First-principles data

[DFT (PBEsol)] trigonal Mg₃SSeTe(112̄0) slab (P3m1), 8.6 Å slab: EA = 3.6 eV
[LAK] monoclinic InGaAlP₃(010) slab (Cm), 8.0 Å slab: EA = 3.9 eV
[HSE06@PBE] orthorhombic MoSeTe (Pmma), 2D sheet, 1L: EA = 3.3 eV
[PBE+D3(BJ)] 3R-MoSe₂ (R3m), 2D sheet, 3-layer (remark: doubtful): EA = 3.9 eV